First-principles data

Ti6MoCu (I4/mmm), (100) surface, 8.6 Å film
functional: PBEsol
WF: 4.06 eV

intermetallic ScHfRuCo(110) slab (P4mm), 8.9 Å film
functional: r2SCAN
remark: doubtful
WF: 4.33 eV

hafnium silicide Hf3Si2, slab model of the (101) surface, about 8 Å thick, with Ta for the outermost Hf
functional: vdW-DF3-opt2
WF: 4.27 eV

RuO3 (ruthenium(VI) oxide) (P6322), (11-20) surface, 4.7 Å film
functional: PBEsol
WF: 6.53 eV

Ta2WMo2 (Fmm2), (010) surface, 9.1 Å film
functional: r2SCAN
WF: 4.74 eV

intermetallic TaPt2Ni(100) slab (Pmmn), 4.4 Å film
functional: HSEsol+SOC
WF: 5.23 eV

intermetallic YRuSn3(100) slab (I4mm), 4.7 Å film
functional: HSE06
remark: doubtful: the cells may differ in a second way, such as a distortion that only some of them made, so their differences needn't come from the stated change
WF: 4.24 eV

tantalum molybdenum selenide TaMoSe4, Mo_Ta× in a sheet, 36-atom cell
functional: HSE06
WF: 5.68 eV

zirconium nitride Zr4N5 (I4/m), (100) surface, 3.6 Å film
functional: PBEsol
remark: doubtful
WF: 2.36 eV

Ba2AuCu (R3m), (11-20) surface, 11.4 Å film
functional: r2SCAN+D4
WF: 2.51 eV

TaS2, As substituting for S in a sheet, 12.5% As
functional: PBEsol
remark: doubtful: the cells may differ in a second way, such as a distortion that only some of them made, so their differences needn't come from the stated change
WF: 5.85 eV

TaRuGe (P-6m2), (11-20) surface, 6.4 Å film
functional: GAM
WF: 4.38 eV